Task: estimate the r²SCAN+rVV10 + transition-state theory with a kT/h prefactor result for a regular Ga-O bond near the interface of amorphous SiO2 on β-Ga2O3(-201) (0.0 Å into the β-Ga2O3 from interface 1, total charge 0, reaction: Ga-O + H2 → Ga-H + H-O) (remark: one path at one site in one model; the bonds that change differ from those named; not checked against measurements).
Answer: common logarithm of the zero-point-corrected back-reaction rate in s⁻¹ at 125 °C 1.4 and common logarithm of the zero-point-corrected back-reaction rate in s⁻¹ at 400 °C 6.3

Q: What does r²SCAN + transition-state theory with a kT/h prefactor give for O vacancy in the vicinity of the a-InGaZnO4/a-HfO2 interface (2.0 Å into the amorphous InGaZnO4 from interface 2, total charge +1, reaction: H in the O vacancy → the vacancy + H on a nearby anion) (remark: one path at one site in one model; not checked against measurements)?
A: The common logarithm of the zero-point-corrected back-reaction rate in s⁻¹ at 125 °C is -4.4 and the common logarithm of the zero-point-corrected back-reaction rate in s⁻¹ at 400 °C is 2.9.

Q: What does RPBE + transition-state theory with a kT/h prefactor give for O vacancy in the vicinity of the a-InGaZnO4/a-SiO2 interface (2.2 Å into the amorphous InGaZnO4 from interface 2, total charge 0, reaction: the O vacancy + H2 → 2 H on its cations) (remark: one path at one site in one model; an end point may not be fully relaxed; the products have a lower arrangement; not checked against measurements)?
A: The common logarithm of the zero-point-corrected back-reaction rate in s⁻¹ at 125 °C is 0.2 and the common logarithm of the zero-point-corrected back-reaction rate in s⁻¹ at 400 °C is 5.7.

Q: What does HISS + transition-state theory with a kT/h prefactor give for a regular O atom near the interface of HfO2/SiO2 on Si(001) (1.0 Å into the amorphous SiO2 from interface 1, the upper (001) face of Si against SiO2, total charge +1, reaction: H in a bond of the channel → H on the interface's O) (remark: one path at one site in one model; not checked against measurements)?
A: The common logarithm of the zero-point-corrected back-reaction rate in s⁻¹ at 125 °C is -2.2 and the common logarithm of the zero-point-corrected back-reaction rate in s⁻¹ at 400 °C is 4.2.

Task: estimate the LC-ωPBE + transition-state theory with a kT/h prefactor result for a C dangling bond (backed by three Si) near the interface of SiO2 on the polar faces of 4H-SiC (0.8 Å into the 4H-SiC from interface 2, the C face, (000-1), of 4H-SiC against SiO2, total charge 0, reaction: C• + H2O → C-OH + H) (remark: one path at one site in one model; the released atom ends up bonded, not free; an end point may not be fully relaxed; not checked against measurements).
Answer: common logarithm of the zero-point-corrected back-reaction rate in s⁻¹ at 125 °C 0.8 and common logarithm of the zero-point-corrected back-reaction rate in s⁻¹ at 400 °C 6.0

Q: What does HSE06 + transition-state theory with a kT/h prefactor give for a regular Al-O bond near the interface of Al2O3 on cation-terminated In0.5Ga0.5As(001) (1.3 Å into the amorphous Al2O3 from interface 1, the upper cation-terminated (001) face of In0.5Ga0.5As against Al2O3, total charge 0, reaction: among the atoms of Al-O + H2, a step that breaks Ga-O, O-Al, O-Al and H-H and forms Ga-H, In-O and O-H) (remark: one path at one site in one model; a more direct path may be much lower; not checked against measurements)?
A: The common logarithm of the zero-point-corrected back-reaction rate in s⁻¹ at 125 °C is 1.8 and the common logarithm of the zero-point-corrected back-reaction rate in s⁻¹ at 400 °C is 6.6.

Task: estimate the HSE06 + transition-state theory with a kT/h prefactor result for O vacancy in the vicinity of the a-In3GaZn2O8/a-Al2O3 interface (2.6 Å into the amorphous In3GaZn2O8 from interface 1, total charge +1, reaction: H in the O vacancy → the vacancy + H on a nearby anion) (remark: one path at one site in one model; an end point may not be fully relaxed; more than one step, with one saddle converged; the products have a lower arrangement; not checked against measurements).
Answer: common logarithm of the zero-point-corrected back-reaction rate in s⁻¹ at 125 °C -1.7 and common logarithm of the zero-point-corrected back-reaction rate in s⁻¹ at 400 °C 4.5

Task: estimate the r²SCAN + transition-state theory with a kT/h prefactor result for a normally coordinated O atom near the a-Al2O3/bixbyite In2O3(001) interface (0.0 Å into the amorphous Al2O3 from interface 2, total charge +1, reaction: O-H → H on another O, sought towards the channel's middle) (remark: one path at one site in one model; the products have a lower arrangement; not checked against measurements).
Answer: common logarithm of the zero-point-corrected back-reaction rate in s⁻¹ at 125 °C 2.0 and common logarithm of the zero-point-corrected back-reaction rate in s⁻¹ at 400 °C 6.7

Q: What does r²SCAN + transition-state theory with a kT/h prefactor give for an O vacancy near the interface of Si4O5N2 on Si(001) (4.7 Å into the amorphous Si4O5N2 from interface 1, total charge +1, reaction: among the atoms of Si-H-Si, a step that breaks Si-H and forms N-H) (remark: one path at one site in one model; a more direct path may be much lower; the products have a lower arrangement; not checked against measurements)?
A: The common logarithm of the zero-point-corrected back-reaction rate in s⁻¹ at 125 °C is 2.3 and the common logarithm of the zero-point-corrected back-reaction rate in s⁻¹ at 400 °C is 6.9.

Task: estimate the HSE06 + transition-state theory with a kT/h prefactor result for a near-interface N dangling bond back-bonded to two Si for Si3N4 on Si(001) (0.1 Å into the Si from interface 2, total charge +1, reaction: N-H → bare N + H in a nearby bond) (remark: one path at one site in one model; the products have a lower arrangement; not checked against measurements).
Answer: common logarithm of the zero-point-corrected back-reaction rate in s⁻¹ at 125 °C 8.7 and common logarithm of the zero-point-corrected back-reaction rate in s⁻¹ at 400 °C 10.7

Q: What does HISS + transition-state theory with a kT/h prefactor give for O vacancy in the vicinity of the a-InGaZn4O7/a-Al2O3 interface (0.2 Å into the amorphous InGaZn4O7 from interface 2, total charge 0, reaction: the O vacancy + H2 → 2 H on its cations) (remark: one path at one site in one model; an end point may not be fully relaxed; the path dips below its end; not checked against measurements)?
A: The common logarithm of the zero-point-corrected back-reaction rate in s⁻¹ at 125 °C is 4.1 and the common logarithm of the zero-point-corrected back-reaction rate in s⁻¹ at 400 °C is 7.9.

Q: What does RPBE + transition-state theory with a kT/h prefactor give for a near-interface N dangling bond back-bonded to two Si for Si2N2O on Si(001) (4.6 Å into the amorphous Si2N2O from interface 1, total charge 0, reaction: N• + H2 → N-H + H) (remark: one path at one site in one model; not checked against measurements)?
A: The common logarithm of the zero-point-corrected back-reaction rate in s⁻¹ at 125 °C is 10.0 and the common logarithm of the zero-point-corrected back-reaction rate in s⁻¹ at 400 °C is 11.4.

Q: What does HSE06 + transition-state theory with a kT/h prefactor give for an O vacancy near the interface of amorphous HfO2 on amorphous In2O3 (6.5 Å into the amorphous In2O3 from interface 1, total charge +2, reaction: H in the O vacancy + H on a nearby anion → the vacancy + H2) (remark: one path at one site in one model; may include a change elsewhere in the stack; the products have a lower arrangement; not checked against measurements)?
A: The common logarithm of the zero-point-corrected back-reaction rate in s⁻¹ at 125 °C is 5.7 and the common logarithm of the zero-point-corrected back-reaction rate in s⁻¹ at 400 °C is 8.9.

Task: estimate the HSE06 + transition-state theory with a kT/h prefactor result for an O vacancy near the interface of amorphous HfO2 on amorphous InGa3Zn2O8 (6.3 Å into the amorphous InGa3Zn2O8 from interface 1, total charge +1, reaction: H in the O vacancy → the vacancy + H on a nearby anion) (remark: one path at one site in one model; the products have a lower arrangement; not checked against measurements).
Answer: common logarithm of the zero-point-corrected back-reaction rate in s⁻¹ at 125 °C 1.2 and common logarithm of the zero-point-corrected back-reaction rate in s⁻¹ at 400 °C 6.2

Task: estimate the r²SCAN + transition-state theory with a kT/h prefactor result for a threefold-coordinated N with a dangling bond (bonded to three Ga) near the Al2O3/GaN(0001) interface (1.0 Å into the GaN from interface 2, the N face, (000-1), of GaN against Al2O3, total charge 0, reaction: N• + H2 → N-H + H) (remark: one path at one site in one model; not checked against measurements).
Answer: common logarithm of the zero-point-corrected back-reaction rate in s⁻¹ at 125 °C 7.0 and common logarithm of the zero-point-corrected back-reaction rate in s⁻¹ at 400 °C 9.6

Q: What does HISS + transition-state theory with a kT/h prefactor give for unsaturated Si bond on an Si atom bonded to one Ge, one O and one Si near the interface of HfO2/SiO2 on Si0.75Ge0.25(001) with the in-plane lattice constant of Si (0.6 Å into the Si0.75Ge0.25 from interface 1, the upper (001) face of Si0.75Ge0.25 against SiO2, total charge 0, reaction: Si• + HF → Si-F + H) (remark: one path at one site in one model; the released atom ends up bonded, not free; an end point may not be fully relaxed; not checked against measurements)?
A: The common logarithm of the zero-point-corrected back-reaction rate in s⁻¹ at 125 °C is -12.4 and the common logarithm of the zero-point-corrected back-reaction rate in s⁻¹ at 400 °C is -1.8.